DFT results

formula & space group & system & theory & remark & result \\
\hline
adsorbed P(CH3)3 on the Al-terminated (001) surface of θ-CuAl2 & - & periodic surface cell of 1.46 square nanometres & RPBE//rev-vdW-DF2 & not checked against measurements & mean adsorption energy per adsorbate (negative if bound) (0.7 per nm²) -0.50 eV; mean adsorption energy per adsorbate (negative if bound) (1.4 per nm²) -0.40 eV; mean adsorption energy per adsorbate (negative if bound) (2.1 per nm²) -0.26 eV; mean adsorption energy per adsorbate (negative if bound) (2.7 per nm²) -0.16 eV \\
4H-SiC & - & Hf atom occupying a C lattice site, 4H, C(h) site, q = +2, Hf off-site in an interstitial-vacancy-like geometry, no phonon-carrier scattering, n_def = 1e20 cm⁻³ & PBEsol (partly with r2SCAN force constants) + T-matrix and Boltzmann transport & the same calculation in r2SCAN missed its lab check on dopants that give free carriers; the defect's scattering is probably a little low; from a small supercell, whose images affect the defect strongly & mean phonon-defect scattering rate from the force-constant change alone (2 THz) 0.57 ns⁻¹; mean phonon-defect scattering rate from the force-constant change alone (3 THz) 3.4 ns⁻¹; mean phonon-defect scattering rate from the force-constant change alone (4 THz) 14 ns⁻¹; mean phonon-defect scattering rate from the force-constant change alone (6 THz) 200 ns⁻¹; mean phonon-defect scattering rate from the force-constant change alone (8 THz) 230 ns⁻¹; mean phonon-defect scattering rate from the force-constant change alone (12 THz) 240 ns⁻¹ \\
lutetium monovacancy on the mixed lutetium–silicon termination of CrB-type LuSi(001) & - & ideal, unreconstructed surface & RPBE + transition-state theory with r2SCAN vibrations & the same calculation in r2SCAN missed its lab check on pure metals' adatoms; a lower path may exist; this ideal face wouldn't be stable in equilibrium & log10 of the defect's own diffusion coefficient in cm²/s at 300 °C (across [100]) -24.2; log10 of the surface mass-transport diffusivity δD in cm³/s at 100 °C (across [100], stoichiometric crystal) -55.7; log10 of the surface mass-transport diffusivity δD in cm³/s at 300 °C (across [100], stoichiometric crystal) -39.4; log10 of the surface mass-transport diffusivity δD in cm³/s at 400 °C (across [100], stoichiometric crystal) -34.9 \\
amorphous Al2O3 bearing 7.2 OH groups per square nanometer & - & O atom (in CH2O; bonded to C, and to Al of the surface) of reacted HCHO (turned into CH3O2 (with OH from the slab, on Al)), surface concentration Γ = 0.90 nm⁻² & r2SCAN+rVV10 & one small patch, and a learned potential made the glass; the surface is metastable, as it has a lower form; other products may be lower & bond length O-C 1.37 Å; bond length O-Al (to the surface) 1.74 Å; height above the adsorbate-free surface's top heavy atom -0.2 Å \\
titanium nitride (TiN) & No. 225 & Ru atom occupying a N lattice site & optB86b-vdW on r2SCAN geometries & not checked against measurements & solution energy (against bulk Ru and N2) 8.20 eV \\
O_i defect in amorphous In-Ga oxide, cation ratio In:Ga = 1:1 & - & site whose q = 0 relaxed structure is a peroxide, cation distances 2.00 Å (Ga) and 2.16 Å (In) for one O, 2.22, 2.34 and 2.53 Å (all In) for the other & r²SCAN & a learned potential made the glass; not checked against measurements, and a related check on crystals missed; a single hole may be bound too weakly; one site in one model & transition level below conduction band (0/-1) 0.30 eV; transition level below conduction band (-1/-2) 1.03 eV; transition level above valence band (0/-1) 1.44 eV; transition level above valence band (-1/-2) 0.71 eV \\
4H-structured LaGaO3 & - & stress-free, space group Cc & HSE06 on r2SCAN+rVV10 geometries & not checked against measurements; the 4H hexagonal cell's phonons weren't tested & theoretical band gap 5.75 eV \\
Ga2O3 in the amorphous phase & - & Ga atom (bonded to 4 O; 3.45 Å from the defect) at an O vacancy holding one H (charge -1; as H on metal; the missing O was bonded to 3 Ga; nearest metals Ga at 1.1 Å, Ga at 1.6 Å, Ga at 2.5 Å, Ga at 3.1 Å and Ga at 3.4 Å) & HSE06 on r2SCAN geometries & such values missed their lab check; a learned potential made the glass; metals trap two of the electrons, and in HSE06 such forms are almost never as stable as charge +1 & quadrupole coupling C_Q of ⁷¹Ga 27.1 MHz \\
gaseous SiMe2(NMe2)2 & - & name: bis(dimethylamino)dimethylsilane & B2GP-PLYP-D3(BJ)//ωB97X-D3(BJ) & not checked against measurements & vertical ionization energy 7.97 eV; adiabatic ionization energy 7.18 eV \\
fluorinated bixbyite In2O3(111) with 3.4 F/nm² & - & reaction In* + 3 F* + C2H6(g) → In vacancy + InF2(C2H5)(g) + HF(g) at a top In atom (originally bonded to 3 O and 3 F), in-plane supercell area: 1.78 nm2 & r2SCAN+rVV10 & this method missed its lab check on which materials etch & overall reaction energy per atom removed 7.10 eV \\
bare Co(0001) & - & ordered monolayer of the phosphonic acid C6H7O3P (R-PO(OH)2 → RPO3* + H2, R = phenyl), 3.81 molecules per nm², 2 per cell & optB88-vdW on rev-vdW-DF2 geometries & this kind of calculation missed its lab check; such changes were mostly too negative; noisy by about 0.05 eV & change in work function on coating -1.29 eV \\
gaseous SiF3(SH)⁻ & - & doublet, in loosely held pieces, anion of: trifluoro(sulfanyl)silane & ωB97X-D3(BJ) & - & zero-point energy 0.336 eV; lowest harmonic wavenumber 102 cm-1; highest harmonic wavenumber 867 cm-1 \\
elementary step CH3O* → HCHO* + H* at the Al/Co-terminated (110) surface of CoAl & - & - & rev-vdW-DF2 & this method missed its lab check & activation barrier from the adsorbed reactant 0.79 eV \\
D011 Al3Ni & - & - & HSE06 & not checked against measurements & ballistic conductance per area (across the (001) plane) 0.485 ×10¹⁵ S/m²; ballistic conductance per area (across the (100) plane) 0.432 ×10¹⁵ S/m²; ballistic conductance per area (across the (010) plane) 0.547 ×10¹⁵ S/m²; ballistic conductance per area (across the (110) plane) 0.497 ×10¹⁵ S/m²; ballistic conductance per area (across the (101) plane) 0.466 ×10¹⁵ S/m²; ballistic conductance per area (across the (011) plane) 0.499 ×10¹⁵ S/m² \\
c-Si & - & In–Li defect pair (In_Si–Li_i), charge 0, atom: Li with 9 Si at 2.49 to 2.77 Å and 1 In at 2.50 Å, part of the defect & r2SCAN ΔSCF & such values missed their lab check, which had only other elements; one k-point can split like atoms by about 0.3 eV & core-level Li 1s binding-energy shift (relative to interstitial Li at charge +1) -0.47 eV; initial-state part of the Li 1s shift (relative to interstitial Li at charge +1) -0.48 eV; final-state (screening) part of the Li 1s shift (relative to interstitial Li at charge +1) 0.01 eV \\
P substitutional for Mo at the C11b MoSi2 (211) twin boundary & - & on a Mo site at a distance of 1.1 Å from the grain boundary plane, 1 solute atom per 0.85 nm² of boundary & r²SCAN & not checked against measurements; the solute relaxes over 1 Å off that site & segregation energy from a substitutional site in bulk MoSi2 (negative if bound) -2.54 eV \\
trimethylsilylated α-cristobalite SiO2(101) (2.4 OSiMe3/nm², 2.4 OH/nm²) & - & band of the symmetric C-H stretch of CH3 bonded to Si (12 modes per cell), slab model with a cell area of 1.6 nm² & PBEsol & not checked against measurements; one of several forms of this termination; rough, from few k-points & infrared intensity (per cell, summed over both in-plane directions) 20 km/mol \\
alpha-SnO & P4/nmm & interstitial Ti & HSE06 & a lower state may be missing; a further charge may be stable; this method missed its lab check & lowest stable charge 0.00 e \\
the reaction HCN* → CH* + N* on Al-terminated Al3Ta(110) & - & - & harmonic transition-state theory on optB88-vdW//rev-vdW-DF2 & the same calculation in rev-vdW-DF2 missed its lab check on barriers & log10 of the forward rate constant in s⁻¹ (200 °C) 7.6; log10 of the forward rate constant in s⁻¹ (300 °C) 8.6; log10 of the forward rate constant in s⁻¹ (400 °C) 9.4; log10 of the backward rate constant in s⁻¹ (300 °C, per site at unit coverages) 3.2; log10 of the reaction probability per collision from the gas (300 °C) 0.0 \\
substitutional Pt at the Mo site 2.4 Å below the Si-terminated Mo3Si(110) surface & - & - & r2SCAN+rVV10 on rescaled rev-vdW-DF2 geometries & the same calculation in rev-vdW-DF2 missed its lab check on pure metals & substitution energy (Pt taken from solid Pt, Mo returned to solid Mo) 0.70 eV; segregation energy (from the like site 4.1 Å deep, negative if this site is favored) -0.46 eV \\
an isolated pair of neutral Ca and La atoms & - & lowest electronic state found, head-on collision, by centre-of-mass energy & scalar-relativistic MP2 & not checked against measurements & distance of closest approach (at 10 eV) 1.819 Å; distance of closest approach (at 30 eV) 1.494 Å; distance of closest approach (at 100 eV) 1.151 Å; distance of closest approach (at 300 eV) 0.870 Å; distance of closest approach (at 1000 eV) 0.609 Å; distance of closest approach (at 3000 eV) 0.4232 Å \\
reaction Ru(C2H5)Cp(CO)2* → RuCp(CO)2* + C2H5* on Ru(0001) precovered with 3.8 NH per nm² & - & periodic surface cell of 1.59 square nanometres & rev-vdW-DF2 & this method missed its lab check on clean surfaces' barriers & activation barrier from the adsorbed reactant 0.76 eV; energy of the transition state relative to the gas-phase reactant -1.57 eV; energy of the transition state less that on the clean surface, both relative to the gas 0.80 eV \\
the coincidence interface of NiAl(110) with Ru(0001) & - & matched at 8:15 surface cells, rotated by 30°, Ru strained by -0.2% and -2.2% & PBEsol & not checked against measurements; an idealized interface & work of cleaving inside the NiAl, leaving its interfacial layer attached 3.66 J/m² \\
aqueous [SiF(OH)4]⁻ ion & - & trigonal bipyramidal, S = 0 & B3LYP-D4/C-PCM with 12 explicit outer waters & - & mean bond length from Si to F 1.823 Å; mean bond length from Si to hydroxide 1.693 Å; number of hydrogen bonds donated to the outer waters 4; number of hydrogen bonds accepted from the outer waters 6 \\